Si(001)-(2×1) with all other surface sites capped by H, reaction AsH2C(CH3)3(g) → AsHC(CH3)3* + H* (dissociative adsorption) at the two atoms of one dimer (bare Si and bare Si), lateral cell area of 2.36 nm² by rev-vdW-DF2//r2SCAN+rVV10 (remark: not checked against measurements) -> energy of adsorption before reaction, with negative values for bound states -1.13 eV, reaction energy with the separated reactants as the zero of energy, to the product -2.52 eV
yttrium aluminum nitride YAl3N4 (No. 8), Co atom occupying an Al lattice site, chemically ordered alloy, 2a site, 4 N neighbors, mean bond length 1.96 Å by r2SCAN meta-GGA -> shortest Co–N separation, defect charge +2 1.87 Å, cobalt displacement from the lattice site in the +2 charge state 0.10 Å, shortest Co–N separation, defect charge +1 1.91 Å, cobalt displacement from the lattice site in the +1 charge state 0.04 Å, shortest Co–N separation, defect charge 0 1.95 Å, cobalt displacement from the lattice site in the 0 charge state 0.04 Å